Calculated properties

Task: estimate the PET-OMAD-S (machine-learned potential) result for Ga₃AlB₃N₇ (space group R3m).
Answer: GH 116.6 GPa, modulus of elasticity (Hill average) 299.8 GPa, C11 354.4 GPa, C12 181.7 GPa, C13 112.6 GPa and C33 596.9 GPa

Task: estimate the GGA-PBEsol result for SrCaSn3O8 (space group Cm).
Answer: GH 45.85 GPa, modulus of elasticity (Hill average) 121.0 GPa, max. Γ phonon freq. (computed cell) 603.4 1/cm, enthalpy of mixing ΔH_mix from the C2/m end members Ca₂Sn₃O₈ and Sr₂Sn₃O₈ 4.867 meV atom⁻¹, Poisson's ratio from the Hill-averaged bulk and shear moduli 0.319 and polycrystalline P-wave velocity 5.628 km/s

Task: estimate the PET-OMAD-S+D3(BJ) (machine-learned potential) result for ordered Ag₂Te₀.₅Se₀.₅ (space group P2₁) (remark: doubtful: it relaxed to a cell whose proportions differ from the given one's by over 8%).
Answer: GH 18.44 GPa, modulus of elasticity (Hill average) 51.29 GPa, max. Γ phonon freq. (computed cell) 206.4 1/cm, enthalpy of mixing ΔH_mix from the P212121 end members Ag₂Te and Ag₂Se -0.454 meV atom⁻¹, Poisson's ratio from the Hill-averaged bulk and shear moduli 0.391 and polycrystalline P-wave velocity 3.346 km/s

Q: What does GGA-PBEsol give for Cu2GaAlO4 (space group Pnnm)?
A: The GH is 71.89 GPa, the modulus of elasticity (Hill average) is 189.6 GPa, the Poisson's ratio from the Hill-averaged bulk and shear moduli is 0.319, the polycrystalline P-wave velocity is 6.864 km/s and the polycrystalline transverse sound velocity is 3.538 km/s.

Q: What does SevenNet-l3i5 (machine-learned potential) give for YHfIr2 (space group P4/mmm)?
A: The GH is 31.08 GPa, the modulus of elasticity (Hill average) is 87.39 GPa, the C11 is 183.8 GPa, the C12 is 143.3 GPa, the C13 is 129.8 GPa and the C33 is 220.9 GPa.

Task: estimate the GFN1-xTB (tight binding) result for ordered Ga₀.₂Al₀.₈P (space group I-4).
Answer: GH 36.89 GPa, modulus of elasticity (Hill average) 93.09 GPa, C11 107.1 GPa, C12 40.47 GPa, C13 48.03 GPa and C33 98.94 GPa

Q: What does PET-OMAD-S (machine-learned potential) give for Pd₂Au₂Sn (space group I4/mmm)?
A: The GH is 17.23 GPa, the modulus of elasticity (Hill average) is 49.82 GPa, the C11 is 155.2 GPa, the C12 is 154.1 GPa, the C13 is 146.5 GPa and the C33 is 190.3 GPa.

Task: estimate the PET-OMat-S (machine-learned potential) result for BeAg2TiSe4 (space group I-4).
Answer: GH 13.80 GPa, modulus of elasticity (Hill average) 38.19 GPa, C11 69.41 GPa, C12 49.50 GPa, C13 47.50 GPa and C33 66.59 GPa

Task: estimate the PET-OMat-S (machine-learned potential) result for Ru₆AlSi (space group P4/mmm).
Answer: GH 47.98 GPa, modulus of elasticity (Hill average) 134.6 GPa, C11 280.8 GPa, C12 186.6 GPa, C13 221.3 GPa and C33 262.8 GPa

Q: What does PET-OMAD-S (machine-learned potential) give for Cs₂HfCl₄Br₂ (space group C2/m)?
A: The GH is 5.47 GPa, the modulus of elasticity (Hill average) is 14.19 GPa, the Poisson's ratio from the Hill-averaged bulk and shear moduli is 0.297, the polycrystalline P-wave velocity is 2.087 km/s, the polycrystalline transverse sound velocity is 1.122 km/s and the Debye temperature from elastic constants is 117.9 K.

Task: estimate the MACE-MPA-0 (machine-learned potential) result for CaIrCuZn (space group R3m).
Answer: GH 30.43 GPa, modulus of elasticity (Hill average) 78.67 GPa, C11 149.3 GPa, C12 67.65 GPa, C13 12.99 GPa and C33 107.8 GPa

Q: What does GGA-PBEsol give for ordered In₀.₂Ga₀.₈Sb (space group I-4)?
A: The GH is 28.15 GPa, the modulus of elasticity (Hill average) is 70.93 GPa, the C11 is 81.23 GPa, the C12 is 30.20 GPa, the C13 is 36.09 GPa and the C33 is 75.86 GPa.

Q: What does PET-OMat-S (machine-learned potential) give for CaHfNbIr₂ (space group I-4m2)?
A: The GH is 39.09 GPa, the modulus of elasticity (Hill average) is 106.7 GPa, the C11 is 175.1 GPa, the C12 is 112.3 GPa, the C13 is 106.1 GPa and the C33 is 182.8 GPa.

Task: estimate the PET-MAD-S 1.6 (machine-learned potential) result for TiAl₂Si (space group Cmcm).
Answer: GH 55.03 GPa, modulus of elasticity (Hill average) 140.0 GPa, Poisson's ratio from the Hill-averaged bulk and shear moduli 0.272, polycrystalline P-wave velocity 7.064 km/s, polycrystalline transverse sound velocity 3.952 km/s and Debye temperature from elastic constants 527.5 K

Q: What does GAM give for In₃GaN₂As₂ (space group Cm)?
A: The GH is 37.66 GPa, the modulus of elasticity (Hill average) is 94.81 GPa, the Poisson's ratio from the Hill-averaged bulk and shear moduli is 0.259, the Vickers hardness HV from an empirical formula is 5.686 GPa, the polycrystalline P-wave velocity is 4.496 km/s and the polycrystalline transverse sound velocity is 2.564 km/s.

Q: What does PET-OMat-S (machine-learned potential) give for Rb₂NaInCl₄ (space group P2/m)?
A: The GH is 7.87 GPa, the modulus of elasticity (Hill average) is 20.29 GPa, the Poisson's ratio from the Hill-averaged bulk and shear moduli is 0.289, the polycrystalline P-wave velocity is 3.061 km/s, the polycrystalline transverse sound velocity is 1.668 km/s and the Debye temperature from elastic constants is 172.6 K.

Q: What does SevenNet-l3i5+D3(BJ) (machine-learned potential) give for GaTaO4 (space group C2/m)?
A: The GH is 59.90 GPa, the modulus of elasticity (Hill average) is 161.4 GPa, the max. Γ phonon freq. (computed cell) is 911.4 1/cm, the Poisson's ratio from the Hill-averaged bulk and shear moduli is 0.347, the polycrystalline P-wave velocity is 6.108 km/s and the polycrystalline transverse sound velocity is 2.956 km/s.

Q: What does rigid-ion Morse (force field) give for CaSiGeO₅ (space group C2/c)?
A: The GH is 73.97 GPa, the modulus of elasticity (Hill average) is 191.6 GPa, the max. Γ phonon freq. (computed cell) is 944.2 1/cm, the enthalpy of mixing ΔH_mix from the C2/c end members CaGe₂O₅ and CaSi₂O₅ is -78.34 meV atom⁻¹, the Poisson's ratio from the Hill-averaged bulk and shear moduli is 0.295 and the polycrystalline P-wave velocity is 7.858 km/s.

Q: What does PET-OMat-S (machine-learned potential) give for NbTi3C2 (space group Pm)?
A: The GH is 42.28 GPa, the modulus of elasticity (Hill average) is 116.2 GPa, the Poisson's ratio from the Hill-averaged bulk and shear moduli is 0.374, the polycrystalline P-wave velocity is 6.286 km/s, the polycrystalline transverse sound velocity is 2.818 km/s and the Debye temperature from elastic constants is 397.0 K.

Q: What does GGA-PBEsol give for InAlPAs (space group Pmm2)?
A: The GH is 34.90 GPa, the modulus of elasticity (Hill average) is 89.74 GPa, the Poisson's ratio from the Hill-averaged bulk and shear moduli is 0.286, the Vickers hardness HV from an empirical formula is 5.270 GPa and the polycrystalline P-wave velocity is 5.213 km/s.

Q: What does HISS+SOC give for MgTlInZnF₆ (space group F-43m)?
A: The GH is 34.83 GPa, the modulus of elasticity (Hill average) is 91.18 GPa, the max. Γ phonon freq. (computed cell) is 463.6 1/cm, the enthalpy of mixing ΔH_mix from the Fm-3m end members MgTl₂ZnF₆ and MgIn₂ZnF₆ is -0.134 meV atom⁻¹, the Poisson's ratio from the Hill-averaged bulk and shear moduli is 0.309 and the polycrystalline P-wave velocity is 4.487 km/s.

Task: estimate the GGA-PBEsol result for CuIn₃As₂S₂ (space group P-4m2).
Answer: GH 24.89 GPa, modulus of elasticity (Hill average) 66.06 GPa, C11 109.0 GPa, C12 32.95 GPa, C13 52.75 GPa and C33 79.94 GPa

Q: What does SevenNet-l3i5 (machine-learned potential) give for LaCoNiGa5 (space group Imm2)?
A: The GH is 25.41 GPa, the modulus of elasticity (Hill average) is 69.81 GPa, the max. Γ phonon freq. (computed cell) is 289.6 1/cm, the enthalpy of mixing ΔH_mix from the Immm end members LaCo₂Ga₅ and LaNi₂Ga₅ is -3.886 meV atom⁻¹, the Poisson's ratio from the Hill-averaged bulk and shear moduli is 0.373 and the polycrystalline P-wave velocity is 4.138 km/s.

Q: What does GGA-PBEsol give for ordered MgS₀.₅Te₀.₅ (space group P3m1)?
A: The GH is 13.75 GPa, the modulus of elasticity (Hill average) is 37.34 GPa, the C11 is 64.92 GPa, the C12 is 36.16 GPa and the C13 is 31.76 GPa.

Task: estimate the MACE-MPA-0 (machine-learned potential) result for ZrNb2C2 (space group Immm).
Answer: GH 106.3 GPa, modulus of elasticity (Hill average) 272.1 GPa, Poisson's ratio from the Hill-averaged bulk and shear moduli 0.281, polycrystalline P-wave velocity 7.034 km/s, polycrystalline transverse sound velocity 3.885 km/s and Debye temperature from elastic constants 532.2 K

Q: What does PET-OMAD-S (machine-learned potential) give for SrMgNI (space group P63mc)?
A: The GH is 29.57 GPa, the modulus of elasticity (Hill average) is 75.71 GPa, the C11 is 111.8 GPa, the C12 is 43.31 GPa, the C13 is 25.71 GPa and the C33 is 105.9 GPa.

Q: What does SevenNet-l3i5 (machine-learned potential) give for BaAgN2 (space group P4/mmm)?
A: The GH is 23.44 GPa, the modulus of elasticity (Hill average) is 62.65 GPa, the C11 is 91.49 GPa, the C12 is 76.20 GPa, the C13 is 36.89 GPa and the C33 is 97.35 GPa.

Task: estimate the PET-MAD-S 1.6 (machine-learned potential) result for Sn₈SSe₃Te₄ (space group R-3m).
Answer: GH 22.88 GPa, modulus of elasticity (Hill average) 58.28 GPa, C11 72.84 GPa, C12 24.39 GPa, C13 33.28 GPa and C33 59.02 GPa

Q: What does MACE-MPA-0 (machine-learned potential) give for Ti3MoC2N2 (space group Cmmm)?
A: The GH is 187.7 GPa, the modulus of elasticity (Hill average) is 468.1 GPa, the Poisson's ratio from the Hill-averaged bulk and shear moduli is 0.247, the polycrystalline P-wave velocity is 9.549 km/s, the polycrystalline transverse sound velocity is 5.534 km/s and the Debye temperature from elastic constants is 852.2 K.

Q: What does PET-OMat-S (machine-learned potential) give for PbZn3S4 (space group P-43m)?
A: The GH is 2.87 GPa, the modulus of elasticity (Hill average) is 8.46 GPa, the C11 is 70.82 GPa, the C12 is 47.13 GPa, the C44 is 0.45 GPa and the Poisson's ratio from the Hill-averaged bulk and shear moduli is 0.474.

Task: estimate the Stillinger-Weber (force field) result for Cd3Zn2S3Se2 (space group R3m).
Answer: GH 38.58 GPa, modulus of elasticity (Hill average) 97.00 GPa, C11 120.8 GPa, C12 39.82 GPa, C13 37.71 GPa and C33 127.4 GPa

Task: estimate the PET-OMat-S (machine-learned potential) result for HfFe5 (space group F-43m).
Answer: GH 68.92 GPa, modulus of elasticity (Hill average) 180.8 GPa, C11 240.3 GPa, C12 119.7 GPa, C44 75.30 GPa and Poisson's ratio from the Hill-averaged bulk and shear moduli 0.312